Task: estimate the MACE-MPA-0+D3(BJ) (machine-learned potential) result for cadmium orthogermanate (C2/m, monoclinic).
Answer: energy of formation -1.43 eV/atom

Task: estimate the revTPSS result for ordered TiW0.5Mo0.5SSe3 (Pmm2, orthorhombic) (remark: doubtful: it includes the strain energy of another functional's geometry).
Answer: energy of formation -0.82 eV/atom

Task: estimate the MACE-MPA-0 (machine-learned potential) result for ordered AgAlTe0.5S1.5 (C2, monoclinic).
Answer: energy of formation -0.64 eV/atom

Task: estimate the LAK result for Au1 Cu2 Rh1 (P4/mmm, tetragonal).
Answer: energy of formation 0.03 eV/atom